rev-vdW-DF2 predicts that AlB$_{5}$N$_{6}$ (space group #8) (remark: doubtful) has a mean electron effective mass of 0.51 m_e. DFT-PBE predicts that a sheet of SnGeSe2 (+2.4% biaxial strain in its plane) (remark: doubtful) has a mean electron effective mass of 0.23 m_e. GFN1-xTB (tight binding) predicts that ordered Ge$_{0.25}$Si$_{0.75}$ (space group #8) (under uniaxial strain of +1.5% in the [100] direction) has a mean electron effective mass of 0.36 m_e. GFN1-xTB (tight binding) predicts that ordered Si$_{0.5}$Ge$_{0.5}$ (space group #44) (under uniaxial strain of -0.8% in the [100] direction) (remark: doubtful: the gap is so narrow that the bands may be inverted) has a mean electron effective mass of 0.32 m_e. r²SCAN+SOC predicts that KBiZr$_{2}$O$_{6}$ (space group #225) has a mean electron effective mass of 0.35 m_e. PBE+D3(BJ) gives rosiaite-type strontium metaantimonate a mean electron effective mass of 0.40 m_e. WC gives ZnTe (space group F-43m) (+3.6% biaxial strain in the (001) plane, other dimensions held) a mean electron effective mass of 0.05 m_e. In the lab, unstrained ZnTe (F-43m) shows an electron mass of 0.124 m_e (conduction band edge). rev-vdW-DF2 gives PbMgS2 (space group R3m) (at 1.5 GPa) a mean electron effective mass of 0.53 m_e. DFT-PBEsol gives SnWO$_{5}$ (space group #26) (under uniaxial strain of +1% in the [001] direction) a mean electron effective mass of 1.27 m_e. DFT-PBEsol gives NaCsTe (space group P4/nmm) a mean electron effective mass of 0.26 m_e. revPBE predicts that ordered Ga$_{0.875}$Al$_{0.125}$P (space group #156) (biaxially strained by -2% in the (0001) plane) has a mean electron effective mass of 0.32 m_e. PBE+D3(BJ) predicts that Hf$_{2}$TiS$_{6}$ (space group #12) (+2% equibiaxial strain in (001), other strain components zero) (remark: doubtful) has a mean electron effective mass of 0.77 m_e. non-SCC DFTB+LJ (tight binding) predicts that boron nitride (BN) (space group #194) (+1% equibiaxial strain in (0001), other strain components zero) has a mean electron effective mass of 0.63 m_e. rev-vdW-DF2 predicts that ordered Mo$_{0.25}$W$_{0.75}$Te$_{2}$ (space group #44) (under uniaxial strain of -0.75% in the [001] direction) (remark: doubtful: the k-points may have missed a band edge, or a crossing of bands) has a mean electron effective mass of 0.44 m_e. DFT-PBE gives Pb$_{2}$TiMnO$_{6}$ (space group #225) (remark: not the ground state; doubtful) a mean electron effective mass of 0.67 m_e. DFT-r2SCAN predicts that ZrTiCo2As2 (space group P-4m2) (remark: doubtful) has a mean electron effective mass of 1.94 m_e. r²SCAN+D3(BJ) predicts that Ga$_{6}$Se$_{5}$S (space group #8) (remark: doubtful) has a mean electron effective mass of 0.17 m_e. DFT (LDA) predicts that Ga$_{6}$PAs$_{5}$ (space group #156) has a mean electron effective mass of 0.04 m_e. DFT (LDA) predicts that InAl$_{2}$AsSb$_{2}$ (space group #119) has a mean electron effective mass of 0.05 m_e. DFT-PBE gives Ag6STeI2 (space group C2) (-2.25% uniaxial strain along [001], other dimensions held) a mean electron effective mass of 0.09 m_e. DFT-PBE predicts that Zr$_{3}$PtS$_{8}$ (space group #166) (-3% equibiaxial strain in (11$\bar{2}$0), other strain components zero) (remark: doubtful: the gap is so narrow that the bands may be inverted) has a mean electron effective mass of 0.43 m_e. DFT-PBE gives defect chalcopyrite CdGa2Te4 (space group I-4) a mean electron effective mass of 0.11 m_e. DFT-PBE gives ordered In$_{1.5}$Ga$_{0.5}$O$_{3}$ (space group #146) a mean electron effective mass of 0.15 m_e. r²SCAN+D3(BJ) predicts that Rb$_{5}$AgSe$_{3}$ (space group #189) has a mean electron effective mass of 0.30 m_e.